crystal	symmetry	system	measured	method	remark	result
bcc elemental potassium	-	(111) surface, 12.1-Å-thick slab	K (Im-3m): work function 2.22 eV (average over surfaces)	PBE	-	electron work function 2.3 eV
zinc-blende HgSe	F-43m	(110) surface, 4.3 Å film	HgSe (F-43m): ionisation energy 5.8 eV (photoelectric threshold)	HSE06	-	ionization potential (IP) 5.8 eV
CuNbO$_{3}$ (copper niobium oxide)	R$\bar{3}$c, #167	titanium-on-niobium substitution, site fraction 1/8	-	PBEsol	-	a-axis lattice constant 5.146 Å; c-axis length 14.13 Å; average distance from the dopant site to its 6 nearest neighbors 1.982 Å; change in cell volume per atom -0.950 %
Mo$_{3}$InSe$_{3}$ (molybdenum indium selenide)	P6$_{3}$/m, #176	(0001) surface, 11.1-Å-thick slab	-	r²SCAN	doubtful: it includes the strain energy of another functional's geometry	surface energy 0.9 J m-2
ordered In$_{0.4}$Al$_{0.6}$As$_{0.8}$Sb$_{0.2}$	Cm, #8	neutral aluminum antisite on the arsenic site (site 3 of 4), supercell of 30 atoms	-	PBE+D4	doubtful	net spin magnetization integrated over the cell 0.220 μB; maximum local spin moment 0.068 μB
AlAs (aluminium arsenide)	-	(110) surface, 4.1-Å-thick slab	-	r²SCAN+rVV10	doubtful: it includes the strain energy of another functional's geometry	surface energy 0.8 J m-2
Cd-In compound CdIn$_{3}$	P6$_{3}$/mmc, #194	(0001) surface, 5.4-Å-thick slab	-	PBE	doubtful	density of states at the Fermi level 0.404 states/eV per atom
Ba$_{2}$SrTi$_{3}$O$_{9}$ (barium strontium titanium oxide)	Amm2, #38	-	-	PBEsol	-	a-axis lattice constant 3.935 Å; length of lattice vector b 5.607 Å; c-axis length 16.84 Å
Si4C	I-4m2	Sb substituting for Si (site 5 of 5), 2.5% Sb	-	GFN1-xTB (tight binding)	-	D(E) averaged from about 0.4 eV below to about 0.4 eV above E$_{F}$ 0.095 states/eV per atom
Fe$_{2}$PBr	P4mm, #99	two-dimensional (2D) nanosheet, 4L	-	rev-vdW-DF2	-	magnetization M 1.1 μ_B/atom
ThSiO$_{4}$ (thorium(IV) silicate)	I4$_{1}$/amd, #141	(110) surface, 10.1-Å-thick slab	-	HSEsol	-	calculated E$_{gap}$ 5.8 eV
In2GaAlO6	R3	Zn substituting for Al, 1 in 4	-	PBE	-	substitution energy E$_{sub}$ 5.6 eV
Sn3Si5C4Ge4	P3m1	neutral Ge vacancy (site 4 of 4), 48-atom cell, from the pure elements	-	PBEsol	-	defect formation energy -1.7 eV
Pd-Sn compound PdSn$_{4}$	Ccce, #68	(110) surface, 8.6-Å-thick slab	-	PBE	-	electron work function 4.2 eV
Tl3Br2I	P-6m2	neutral O interstitial, 24-atom cell	-	HSE06@PBE	-	calculated widest band gap in the vicinity of the Fermi level 2.630 eV; calculated energy gap between occupied and unoccupied states 2.630 eV
ordered W$_{0.5}$Mo$_{0.5}$Se$_{2}$	Pmma, #51	-	-	LDA	doubtful: it includes the strain energy of another functional's geometry	E$_{form}$ -0.7 eV/atom
AlNbO$_{4}$ (aluminum orthoniobate)	Pnc2, #30	(010) surface, 6.9-Å-thick slab	-	r²SCAN	-	electron affinity 4.6 eV
ordered BiSbSe$_{0.5}$Te$_{2.5}$	Cm, #8	two-dimensional (2D) nanosheet, 2L	-	optB86b-vdW	doubtful	electron affinity 4.6 eV
LiNbO3-type lithium metatantalate	-	neutral lithium antisite on the tantalum site, 40-atom cell, chemical potentials of the pure elements	-	PET-OMat-S+D3(BJ) (machine-learned potential)	-	defect formation energy 12.5 eV
ScIn2AlN4	Cmmm	-	-	PBE	doubtful	hole effective mass m$_{h}$* harmonically averaged over directions 0.469 m_e
Cu (copper)	-	-	a = 3.603 Å	PBEsol	-	a-axis lattice constant 3.569 Å
MnNiAlSi (manganese nickel aluminum silicide)	F$\bar{4}$3m, #216	(110) surface, 8.0-Å-thick slab	-	r²SCAN	doubtful	electron work function 4.6 eV
Co-Al compound CoAl$_{6}$	-	(100) slab, roughly 9 Å in thickness, corresponding to a {310} face of the cubic parent	-	PBE	-	D(E) averaged from about 0.2 eV below to about 0.2 eV above E$_{F}$ 0.471 states/eV per atom
CdTl4As4Se	R3m	-	-	MACE-MPA-0+D3(BJ) (machine-learned potential)	-	atomic volume 30 Å³ per atom